Computed values

According to DFT-r2SCAN, Pt4Ge2Bi3 [C2/m] has a states at the Fermi level per eV per atom of its element (Pt 5d) of 0.20, a states at the Fermi level per eV per atom of its element (Ge 4s) of 0.058, a states at the Fermi level per eV per atom of its element (Ge 4p) of 0.31, a states at the Fermi level per eV per atom of its element (Bi 6s) of 0.034 and a states at the Fermi level per eV per atom of its element (Bi 6p) of 0.37.
According to r²SCAN shifted to the HSE06 gap+SOC, AgBi₂Se₃F [P2₁/m] has a refractive index at 589 nm (at 17° from c) of 4.40, a refractive index at 589 nm (along b) of 3.95 and a refractive index at 589 nm (at 32° from a) of 4.52.
At the DFT-r2SCAN level, Sr₃Mg₂In₃ [Immm] shows a states at the Fermi level of 0.40 per eV per atom.
At the DFT-HSE06 level, Nd₃DyS₆ [R3̄] (remark: 4f levels left out) shows a calculated least direct gap of 3.56 eV.
At the DFT-r2SCAN level, KNaNbOF₅ [Pna2₁] shows a nearest neighbours (Nb–O) of 1.74 Å, a nearest neighbours (Nb–F) of 1.95 Å, a nearest neighbours (Na–F) of 2.23 Å and a nearest neighbours (K–F) of 2.66 Å.
According to r²SCAN+rVV10, Sr₈P₅Te [I4̄] has a plasma frequency of 1.45 eV, a rms Fermi velocity of 2.01 ×10⁵ m/s, a resistivity times mean free path of 51.5 ×10⁻¹⁶ Ω m², a lowest plasma frequency of 1.44 eV, a highest plasma frequency of 1.48 eV and a resistivity times mean free path along best axis of 49.2 ×10⁻¹⁶ Ω m².
At the DFT-r2SCAN level, TlCeCuS₃ [Cmcm] shows an energy of formation of -1.29 eV per atom.
According to DFT-r2SCAN, CaHf₃Zr₂N₆ [C2/m] has an energy of formation of -1.89 eV per atom.
According to r²SCAN+rVV10, CsK₂ScI₆ [R3] has an electrons per atom (filled shells, Cs 5p) of 6.0, a band centre from the valence band top (filled shells, Cs 5p) of -7.22 eV, an electrons per atom (filled shells, K 3p) of 6.0, a band centre from the valence band top (filled shells, K 3p) of -12.62 eV, an electrons per atom (filled shells, Sc 3d) of 1.6 and an electrons per atom (filled shells, I 5p) of 5.6.
At the DFT-r2SCAN level, Cs₂TlCd₂F₇ [I4/mmm] shows a field gradient Vzz (Cs) of -2.01 ×10²¹ V/m², a field gradient's asymmetry (Cs) of 0.00, a quadrupole coupling size (Cs) of 0.167 MHz, a highest NQR line (Cs) of 0.036 MHz, a field gradient Vzz (Tl) of 0.37 ×10²¹ V/m² and a field gradient's asymmetry (Tl) of 0.00.
According to DFT-r2SCAN, ZrPd₆Au₂ [P4₂/mnm] has a calculated band gap of 0.00 eV.
At the DFT-r2SCAN level, Mg2Hf3Zn2 [Cmmm] shows a calculated band gap with spin-orbit coupling of 0.00 eV.
At the r²SCAN+rVV10 level, Cs₃Ag₂PuCl₈ [C2/m] shows an electron mass (along b) of 12 m_e and an electron mass (at 15° from [101]) of 44 m_e.
According to r²SCAN+U, Ruddlesden-Popper Ca₂LaMn₂O₇ [I4/mmm] has an energy of formation of -2.87 eV per atom.
According to DFT-HSE06, ZnSc2(SeO3)4 [Pc] has a calculated least direct gap of 5.69 eV and a calculated band gap with spin-orbit coupling of 5.65 eV.
According to DFT-HSE06, Na₂Ga₂GeSe₆ [Fdd2] has a calculated least direct gap of 2.85 eV and a calculated band gap with spin-orbit coupling of 2.81 eV.
At the r²SCAN+U level, YBi₂NiO₆ [R3] shows a mean spins with what they induce (Ni) of 3 μB.
At the DFT-r2SCAN level, Cu₂AuIn₄ [R3̄m] shows an interband ε2 (3 eV) of 5.8 and an interband ε2 (5 eV) of 4.2.
According to DFT-r2SCAN, WFeB₂ [Amm2] has a states at the Fermi level per eV per atom of its element (W 5d) of 0.61, a states at the Fermi level per eV per atom of its element (Fe 3d) of 0.80 and a states at the Fermi level per eV per atom of its element (B 2p) of 0.089.
According to DFT-r2SCAN, Pd₂HfIn [P4/mmm] has an electrons per atom (filled shells, In 5p) of 2.2 and a band centre from the Fermi level (filled shells, In 5p) of -3.25 eV.
At the DFT-r2SCAN level, Sr₂AgAu₃In₄ [P4̄m2] shows a mean Bader charge (Sr) of 1.45 e, a mean Bader charge (Ag) of -0.47 e, a mean Bader charge (Au) of -1.18 e and a mean Bader charge (In) of 0.28 e.
At the r²SCAN+SOC level, Cs₂S₅ [P2₁2₁2₁] shows a valence spin splitting of 10 meV and a conduction spin splitting of 1 meV.
At the r²SCAN+U shifted to the HSE06 gap level, Ni₂V₂O₇ [P2₁/c] shows a refractive index at 589 nm (at 39° from a) of 2.23, a refractive index at 589 nm (at 49° from c) of 2.31 and a refractive index at 589 nm (along b) of 2.34.
At the r²SCAN+U level, K₄U₃PuO₁₂ [C2/m] shows an electrons per atom (filled shells, Pu 6d) of 1.4, a band centre from the valence band top (filled shells, Pu 6d) of -3.63 eV, an electrons per atom (filled shells, Pu 5f) of 4.8, a band centre from the valence band top (filled shells, Pu 5f) of -1.58 eV, an electrons per atom (filled shells, O 2p) of 4.7 and a band centre from the valence band top (filled shells, O 2p) of -2.89 eV.